| compound | system | theory | remark | result |
|---|---|---|---|---|
| reaction Ru(C6H6)(chd)* → Ru(cyclo[CCHCHCHCHCH])(chd)* + H* on Ru(0001) precovered with 1.3 C6H6 per nm² | 1.59 nm² cell, chd: 1,3-cyclohexadiene | rev-vdW-DF2 | this method missed its lab check on clean surfaces' barriers; the barrier may be too high, as the path starts above the reactants' lowest state | activation energy (Ea) relative to the adsorbed reactant state 0.62 eV; Ea,rev (from separately adsorbed products) 3.07 eV |
| reaction Ni(acac)2* → Ni(CH3C(O)CC(CH3)O)(acac)* + H* on Al/Ni-terminated NiAl(110) | acac: acetylacetonate | optB88-vdW//rev-vdW-DF2 | the same calculation in rev-vdW-DF2 missed its lab check; a much lower path may exist | activation energy (Ea) relative to the adsorbed reactant state 1.97 eV; energy of the activated complex relative to the reactant in the gas phase -0.06 eV |
| the reaction HCHO* → CH2* + O* on Ni-terminated δ-Ni2Si(100) (axes b < a < c) | - | RPBE//rev-vdW-DF2 | - | activation energy (Ea) relative to the adsorbed reactant state 0.71 eV; energy of the activated complex relative to the reactant in the gas phase 0.27 eV |
| reaction MoH(EtCp)2* → MoH(EtCp)* + (EtCp)* on Mo(110) | - | rev-vdW-DF2 | this method missed its lab check | activation energy (Ea) relative to the adsorbed reactant state 0.28 eV |
| the reaction SiHCl* → SiH* + Cl* on Ir(111) | - | rev-vdW-DF2 | this method missed its lab check | activation energy (Ea) relative to the adsorbed reactant state 0.15 eV |
| bond scission in Mo(NH)(OH)Cl2* to give Mo(NH)Cl2* and OH* on a β-Mo2N(001) slab terminated by Mo and N atoms | - | rev-vdW-DF2 | this method missed its lab check; the program warned about an electronic state | activation energy (Ea) relative to the adsorbed reactant state 1.18 eV |
| the reaction SiHBr* → SiH* + Br* on Si-terminated NbSi2(10-12) | - | optB88-vdW//rev-vdW-DF2 | the same calculation in rev-vdW-DF2 missed its lab check; an earlier saddle may be higher | activation energy (Ea) relative to the adsorbed reactant state 0.37 eV |
| surface reaction cyclo[CCH2CH2CH(O)CHCH2CH2CH](ads) → cyclo[CCH(O)CH2CH2CCHCH2CH2](ads) + H(ads) on Rh(211) | - | RPBE//rev-vdW-DF2 | the top lies below the separated reactants or products | activation energy (Ea) relative to the adsorbed reactant state 0.28 eV |
| reaction Hf(CH3NCH2)(N(CH3)2)* → Hf(N(CH3)2)* + CH3NCH2* on Si-terminated HfSi(210) (axes b < c < a) | - | optB88-vdW//rev-vdW-DF2 | the same calculation in rev-vdW-DF2 missed its lab check | activation energy (Ea) relative to the adsorbed reactant state 1.68 eV |
| reaction AlCpCl* → AlCl* + (Cp)* on Al/Rh-terminated RhAl(110) | - | RPBE//rev-vdW-DF2 | - | activation energy (Ea) relative to the adsorbed reactant state 0.20 eV |
| reaction Al(acac)* → Al* + acac* on Al/Ir-terminated IrAl(110) | acac: acetylacetonate | rev-vdW-DF2 | this method missed its lab check | activation energy (Ea) relative to the adsorbed reactant state 2.46 eV |
| reaction cyclo[CH(Si)CHCHCHCH]* → (Cp)* + Si* on Ni/Si-terminated NiSi(111) | - | r2SCAN+rVV10//rev-vdW-DF2 | the same calculation in rev-vdW-DF2 missed its lab check | activation energy (Ea) relative to the adsorbed reactant state 0.44 eV |
| reaction SiC* → C* + Si* on Si-terminated CoSi2(111) | - | r2SCAN+rVV10//rev-vdW-DF2 | the same calculation in rev-vdW-DF2 missed its lab check | activation energy (Ea) relative to the adsorbed reactant state 1.15 eV |
| TiSi(210) surface reaction Si3H8* → SiH3SiH2SiH2* + H* (Si-terminated slab, cell edges b < c < a) | - | RPBE//rev-vdW-DF2 | an adsorbate has partly split; it probably has a faster way to split | activation energy (Ea) relative to the adsorbed reactant state 0.27 eV |
| the reaction CH3Br* → CH3* + Br* on Al-terminated γ-TiAl(110) | - | r2SCAN+rVV10//rev-vdW-DF2 | the same calculation in rev-vdW-DF2 missed its lab check; the slab's lower magnetic state isn't used | activation energy (Ea) relative to the adsorbed reactant state 0.80 eV; energy of the activated complex relative to the reactant in the gas phase 0.40 eV |
| *TiF4 → *TiF3 + *F on C54-TiSi2(111) (Si-terminated) | - | RPBE//rev-vdW-DF2 | an earlier saddle may be higher | activation energy (Ea) relative to the adsorbed reactant state 0.58 eV; energy of the activated complex relative to the reactant in the gas phase 0.68 eV |